We ran DFT-r2SCAN on Ag5OF4 (space group No. 87) (remark: elastically unstable) and found that its density ρ is 7.41 g/cm3.

We ran r2SCAN+rVV10 on TlCaZnBr5 (space group No. 15) and found that its E_form is -1.5 eV per atom.

When Sn5SbSe4 (space group No. 87) is calculated with r2SCAN+rVV10, the mean Sn Bader volume is 24.0 Å³, the mean Sb Bader volume is 32.2 Å³ and the mean Se Bader volume is 29.8 Å³.

We ran DFT-r2SCAN on Sc6PTe3S2 (space group C2/m) and found that its mean interband ε″ (800–2500 nm) is 16.